DFT results

crystal & space group & system & theory & result \\
\hline
Ca3V2O3S4 & P63 & - & r2SCAN & computed band gap 0.19 eV \\
kesterite Cu2ZnSnSe4 & I-4 & Sn 3d photoelectron line, reference: white tin, in space group 141 & r2SCAN & binding energy with respect to the top of the valence band 486.06 eV; core-level ΔEb 1.16 eV; initial-state contribution to the core-level shift 0.81 eV; screening contribution to the core-level shift 0.35 eV \\
rhombohedral ZnFeTi(PO4)3 & R3c & - & HSE06 & high-frequency dielectric constant 3.29; refraction index 1.81; birefringence 0.000; sub-bandgap reflectance 0.084; electronic polarisability 22.4 Å³ per formula unit \\
rhombohedral YIn(BO3)2 & R-3 & - & r2SCAN & phonon contribution to the Helmholtz free energy (T = 50 K) 95 meV atom⁻¹; phonon contribution to the Helmholtz free energy (T = 100 K) 94 meV atom⁻¹; phonon contribution to the Helmholtz free energy (T = 200 K) 87 meV atom⁻¹; phonon contribution to the Helmholtz free energy (T = 298 K) 73 meV atom⁻¹; phonon contribution to the Helmholtz free energy (T = 600 K) 1 meV atom⁻¹; phonon contribution to the Helmholtz free energy (T = 1000 K) -146 meV atom⁻¹ \\
BaZn2As2 & Fddd & at 300 K & r²SCAN+rVV10 & 50% thermal conductivity accumulation frequency 34 1/cm; 90% thermal conductivity accumulation frequency 99 1/cm \\
orthorhombic MgMn2O4 & Imma & evaluated at temperature T = 300 K & r²SCAN+U & 50% thermal conductivity accumulation frequency 87 1/cm; 90% thermal conductivity accumulation frequency 243 1/cm \\
K4UO2(PO4)2 & P42/nmc & - & HSE06 & high-frequency dielectric constant 2.51; refraction index 1.59; birefringence 0.025; sub-bandgap reflectance 0.051; electronic polarisability 22.6 Å³ per formula unit \\
Ba3Mg3In8 & Immm & - & r2SCAN & electron-phonon resistivity at 300 K 39.0 μΩ-cm \\